## Al(C2H5)2(acac) on RuAl(110) terminated by both Al and Ru, acac: acetylacetonate
detailed balance with unit sticking on optB88-vdW//rev-vdW-DF2 results
remark: the same calculation in rev-vdW-DF2 missed its lab check on binding energies
log10 of the desorption rate constant in s⁻¹ (200 °C): -4.6
log10 of the desorption rate constant in s⁻¹ (300 °C): -0.1
log10 of the desorption rate constant in s⁻¹ (400 °C): 3.0

## Al(CH3CH(CH2)CH3)2F* on Al-terminated Ni2Al3(10-11)
detailed balance with unit sticking on rev-vdW-DF2 results
remark: this method missed its lab check on binding energies
log10 of the desorption rate constant in s⁻¹ (200 °C): -3.9
log10 of the desorption rate constant in s⁻¹ (300 °C): 0.1
log10 of the desorption rate constant in s⁻¹ (400 °C): 2.8

## Al(C5H7O2)Cl2 adsorbed on Al-terminated NiAl(100), acac: acetylacetonate
detailed balance with unit sticking on r²SCAN+rVV10//rev-vdW-DF2 results
remark: the same calculation in rev-vdW-DF2 missed its lab check on binding energies; an adsorbate has partly split
log10 of the desorption rate constant in s⁻¹ (200 °C): -21.2
log10 of the desorption rate constant in s⁻¹ (300 °C): -14.1
log10 of the desorption rate constant in s⁻¹ (400 °C): -9.1

## CH3C(CH2)NH2 adsorbed on Al/Cu-terminated θ-CuAl2 (101) slab
detailed balance with unit sticking on optB88-vdW//rev-vdW-DF2 results
remark: the same calculation in rev-vdW-DF2 missed its lab check on binding energies
log10 of the desorption rate constant in s⁻¹ (200 °C): 7.0
log10 of the desorption rate constant in s⁻¹ (300 °C): 8.7
log10 of the desorption rate constant in s⁻¹ (400 °C): 9.8

## CH2CCHCCH on η2-CuAl(001) with mixed Al/Cu termination (cell axes ordered b < c < a)
detailed balance with unit sticking on r²SCAN+rVV10//rev-vdW-DF2 results
remark: the same calculation in rev-vdW-DF2 missed its lab check on binding energies
log10 of the desorption rate constant in s⁻¹ (200 °C): -12.4
log10 of the desorption rate constant in s⁻¹ (300 °C): -6.8
log10 of the desorption rate constant in s⁻¹ (400 °C): -2.9

## CH4 adsorbed on the Si/Ti-terminated Ti5Si3(0001) surface
detailed balance with unit sticking on optB88-vdW//rev-vdW-DF2 results
remark: the same calculation in rev-vdW-DF2 missed its lab check on binding energies; the program warned about an electronic state
log10 of the desorption rate constant in s⁻¹ (200 °C): 11.7
log10 of the desorption rate constant in s⁻¹ (300 °C): 12.0
log10 of the desorption rate constant in s⁻¹ (400 °C): 12.2

## BH2Cl on the (100) surface of rhodium
detailed balance with unit sticking on r²SCAN+rVV10//rev-vdW-DF2 results
remark: the same calculation in rev-vdW-DF2 missed its lab check on binding energies; some starts fell apart, so it may be short-lived
log10 of the desorption rate constant in s⁻¹ (200 °C): -10.0
log10 of the desorption rate constant in s⁻¹ (300 °C): -5.4
log10 of the desorption rate constant in s⁻¹ (400 °C): -2.2